Simulation summary

At the r²SCAN+rVV10 level, Cl5 K2 Pr1 in Pnma shows a me* (DOS) of 4.8 mₑ, an effective conduction band density of states (300 K) of 2.6e+20 per cm³, an energy separation between the two lowest conduction bands of 0.00 eV, a hole effective mass mh* of 4.5 mₑ, a density-of-states mass md* for holes of 8.3 mₑ and a VB effective density of states at 300 K of 6e+20 per cm³.
According to r²SCAN+rVV10, Tl2CdPuSe4 in P2/m has a me* (DOS) of 5.7 mₑ, an effective conduction band density of states (300 K) of 3.4e+20 per cm³, an energy offset of the next same-spin conduction band of 0.02 eV, a hole effective mass mh* of 0.63 mₑ, a density-of-states mass md* for holes of 1.4 mₑ and a VB effective density of states at 300 K of 4.4e+19 per cm³.